Computed values

Compound, Symmetry, System, Method, Remark, Result
reaction Ir(MeCp)(cod)* → Ir(MeCp)* + cod* on Ir(111), -, "cod: 1,5-cyclooctadiene", harmonic transition-state theory on RPBE//rev-vdW-DF2, "DFT didn't follow the whole path; the reactant is unbound in this method, so this means little", decadic logarithm of the forward rate coefficient in s⁻¹ at 200 °C -9.0; decadic logarithm of the forward rate coefficient in s⁻¹ at 300 °C -5.0; decadic logarithm of the forward rate coefficient in s⁻¹ at 400 °C -2.2
amorphous In-Zn-O with In:Zn = 1:2, -, "O atom (neighbours Zn at 1.96 Å (which has 4 O), In at 2.13 Å (5 O), Zn at 2.18 Å (5 O), In at 2.20 Å (5 O); 2.79 Å from the defect) at an O vacancy (charge +1; the missing O was bonded to 3 In and 2 Zn; nearest metals Zn at 1.8 Å, In at 2.2 Å, In at 2.4 Å, Zn at 2.5 Å and In at 2.7 Å)", r²SCAN, a learned potential made the glass; it may ionize in a larger cell; this form is never the stable one in HSE06, N_s↑ − N_s↓ in the atom's PAW sphere 0.005 electrons; p-projected spin density integrated over the atomic PAW sphere 0.033 electrons
vapor-phase conversion of RhH(CO)4 and AlCl3 into RhCl(CO)4 and AlHCl2 by exchange of ligands, -, -, r2SCAN-D4//ωB97X-D3(BJ), not checked against measurements, enthalpy of reaction at 298 K 149.3 kJ mol⁻¹
CH3O/Ru(10-11), -, 0.93 nm² cell, optB88-vdW//rev-vdW-DF2, the surface itself rearranges, "mean formation energy per adsorbate at 13.0 per nm², referenced to CH4(g), H2O(g) and H2(g) 1.27 eV"
4H-SiC, "P63mc, No. 186", "P_Si–C_Si pair, 4H polytype, charge +1, C1 symmetry, local vibrational mode: the 2nd highest of 7, mostly of atoms other than the defect's C and P, in a phonon gap", r²SCAN, -, KE(defect C)/KE(mode) 0.03
cubic Mo, "Im-3m, No. 229", "vacancy-mediated Rh diffusion, on Mo's site, paired with a vacancy of Mo", r²SCAN, not checked against measurements, "migration energy for three-dimensional diffusion 1.33 eV; E_saddle,max (solute hops) − E_min (solute–vacancy pair) 0.97 eV; E_b(solute–vacancy), with E_b > 0 for attraction 0.56 eV"
H-passivated Si(110), -, "neutral Ge atom on Si's site, 1.25 nm² cell", ωB97M-V//r2SCAN+rVV10, r2SCAN+rVV10 missed its lab check, "energy change on moving the atom from the sixth layer to the top layer 0.13 eV; E_seg(6→2), negative = favourable -0.01 eV; segregation energy, 6th atomic layer → 3rd atomic layer (negative = favourable) 0.00 eV; energy of the atom in the fourth layer relative to the sixth layer 0.00 eV"
solid Zr(C8H14NO2)2(OiPr)2 (C8H14NO2 has SMILES CCN(CC)C(=O)C=C(C)[O-]), -, "molecular crystal, space group P21/c, 4 formula units per primitive cell", rev-vdW-DF2, -, D_calc 1.334 g/cm3; length of the unique-axis lattice vector 15.772 Å
isolated Co adatom on Ta(110) under 1.5% biaxial compressive strain, -, -, r2SCAN+rVV10, this method missed its lab check on metal adatoms; functionals disagree on its spin, adsorption energy relative to the free atom (negative = bound) -4.692 eV
cubic Cu, "Fm-3m, No. 225", "free-standing 0.89 nm thick (100) film, 5 atomic layers", RPBE on rescaled r2SCAN geometries, -, "g(E_F), electronic density of states per atom at the Fermi level 0.317 states/(eV atom)"
amorphous Ta2O5 with 4.7 OH/nm², -, "reaction [C4H9S]* + MoO2Cl2 → Cl* + [C4H9S]MoO2Cl at a full inhibitor layer of butanethiol (bound by BuSH + OH* → C4H9S* + H2O; 3.1 per nm²), less one molecule per cell,, 1.27 nm² cell", r2SCAN+rVV10, not checked against measurements; one patch of a glass that a learned potential made; the slab has a lower form, "apparent barrier (transition state vs. separated reactants) -0.58 eV; transition-state energy relative to the adsorbed state 0.40 eV; ΔE_rxn (separated reactants → adsorbed products) -1.12 eV; overall reaction energy, separated reactants to separated products 0.00 eV"
capture of a free electron by vapor-phase SiCl2(NH2)2 with dissociation to SiCl2(NH2)⁻ + NH2, -, -, r2SCAN-D4//ωB97X-D3(BJ), not checked against measurements, 0 K thermochemical limit for the reaction 2.43 eV
gaseous IrMe, -, name: methyliridium, binary-encounter-Bethe (BEB) theory on Hartree-Fock orbitals with an ωB97M-V threshold, not checked against measurements; Hartree-Fock's electronic state may differ from DFT's, total electron ionization cross section at 70 eV 9.48 Å²; total electron ionization cross section at 100 eV 9.13 Å²; total electron ionization cross section at 200 eV 7.22 Å²; total electron ionization cross section at 500 eV 4.25 Å²; total electron ionization cross section at 1000 eV 2.58 Å²
interstitial H near the interface of amorphous SiO2 on amorphous InGaZnO4 (model 2), -, "0.8 Å into the amorphous InGaZnO4 from interface 2, bonded to 1 O at charge +1, bonded to 1 Ga + 1 In at charge -1", HISS, one site in one model; one charge is only metastable; the glass itself may hold the carrier; its depth differs with its charge; the same calculation in HSE06 missed its lab check, +1/-1 CTL referenced to the VBM of amorphous InGaZnO4 4.06 eV
amorphous In2O3, -, "O atom (bonded to 3 In at 2.05 to 2.09 Å), defect-free, quenched sample 1", r2SCAN with semicore states, such values missed their lab check; a learned potential made the glass, ¹⁷O C_Q 5.19 MHz
rupture of the Ge–Si linkage of GeH2(SiH3)-SiH3 (a molecular model of SiGe) on attack by HF together with HCl in water, -, "3 further explicit waters, etchant at 1 mol/L, its parts already together, direct path with no adduct", LC-ωPBE-D3(BJ)/SMD//B3LYP-D4, this method missed its lab check, "relative Gibbs energy of the pre-reactive complex (25 °C, separated reactants as zero) 28.5 kJ mol⁻¹; ΔG‡ relative to separated reactants (Ge–F forming, Ge–Si breaking, 3 H transfers, 25 °C) 178.8 kJ mol⁻¹; G(product complex) − G(separated reactants) at 25 °C 28.0 kJ mol⁻¹"
TiN(100) (clean surface), -, "reaction [C4H7O]* + MoF6 → F* + [C4H7O]MoF5* at a full inhibitor layer of butanal (bound by butanal → C4H7O* + ½ H2; 5.6 per nm²), less one molecule per cell,, 1.78 nm² cell, gas at 10 Pa", transition-state theory on rev-vdW-DF2//r2SCAN+rVV10, "not checked against measurements; a lower path may exist; from a constrained structure, not a true saddle; the product can fall back, so it assumes a further step that takes 1 s; the top may be a constrained point on the way into the layer; with estimated vibrations", "common logarithm of the net per-site reaction rate in s⁻¹ at 250 °C, competition from other reactions ignored -10.8; common logarithm of the net per-site reaction rate in s⁻¹ at 400 °C, competition from other reactions ignored -8.4; common logarithm of the net per-site reaction rate in s⁻¹ at 550 °C, competition from other reactions ignored -6.9"
amorphous In-Ga oxide (In:Ga = 1:5), -, "O atom (bonded to 2 In and 1 Ga; 1.67 Å from the defect) at an O vacancy holding two H (charge +2; as one H on metal and a hydroxyl; the missing O was bonded to 1 In and 3 Ga; nearest metals Ga at 1.9 Å, Ga at 2.2 Å, Ga at 2.3 Å, In at 2.5 Å and Ga at 3.6 Å)", r²SCAN, "not checked against measurements; a learned potential made the glass; without the cell's charged background, about 0.2 eV higher per unit of positive charge; with the core hole its sign may differ", "O 1s binding energy shift without final-state effects, relative to the O average in the defect-free film 0.37 eV; initial-state ΔBE(O 1s) vs. the same atom without the defect 0.70 eV"
glassy InGaZnO4, -, "O atom (bonded to 3 Ga; 2.70 Å from the defect) at an O vacancy holding one H (charge +1; as H on metal; the missing O was bonded to 1 In, 2 Ga and 1 Zn; nearest metals Ga at 1.9 Å, Zn at 2.1 Å, In at 2.3 Å, Ga at 2.5 Å and Ga at 2.9 Å)", r²SCAN, "not checked against measurements; a learned potential made the glass; without the cell's charged background, about 0.2 eV higher per unit of positive charge; with the core hole its sign may differ", "O 1s binding energy shift without final-state effects, relative to the O average in the defect-free film 0.27 eV; initial-state ΔBE(O 1s) vs. the same atom without the defect 0.33 eV"
SiCH3 adsorbate on a tetragonal MoSi2(112) slab with Si termination and a pre-existing O adlayer of 14.5 atoms nm⁻², -, 1.24 nm² cell, rev-vdW-DF2, "the surface itself rearranges; the layer rearranges into a higher form than its reference, and a lower one may exist; the layer has a lower arrangement that the search missed; may include a further rebuilding of the surface", sum of net atomic Bader charges over the adsorbate 0.09 e; Δφ on adsorption -0.73 eV; highest harmonic vibrational frequency of the adsorbate 3073 cm-1
PdP3, Im-3, -, rev-vdW-DF2, -, volume 17.2 Å³/atom
breaking of the Ge-H bond by aqueous OH⁻ in germanium modeled as the cluster GeH(GeH3)2-H, -, "1 further explicit water, etchant at 1 mol/L, direct path with no adduct", ωB97M-V/SMD//B3LYP-D4, "this method missed its lab check; with so few waters the separated reactants lie too high, so the etchant seems too reactive; ωB97M-V's barriers for Ge and SiGe are far above those from measured etch rates", "ΔG‡ at 25 °C (maximum rise in G from the reactants or any prior minimum) 99.8 kJ mol⁻¹; log10 k (Eyring, per bond, k in s⁻¹, 25 °C, 1 M etchant) -4.7; log_10 of the per-bond second-order Eyring rate constant (M⁻¹ s⁻¹) at 25 °C in the dilute limit -4.7"
cuprite Cu2O, -, "Zn_i, with the pure elements as reservoirs", HSE, a lower state may be missing; not checked against measurements, "formation energy (E_F = E_g/2) 2.90 eV; most stable charge state with the Fermi level at midgap 1 e; E_f(q = +1, E_F = E_VBM) 1.89 eV; E_f(q = 0, E_F = E_VBM) 2.92 eV"
"(0001) surface of fluorinated α-Al2O3, 15.3 F atoms/nm²", -, "reaction Al* + 3 F* + 3 HNMe2(g) → Al vacancy + Al(NMe2)3(g) + 3 HF(g) at a top Al atom (originally bonded to 3 O and 3 F), 1.37 nm² cell", RPBE//r2SCAN+rVV10, r2SCAN+rVV10 missed its lab check on which materials etch; the last uptake includes an O atom's return to its site, total reaction energy per atom removed 5.84 eV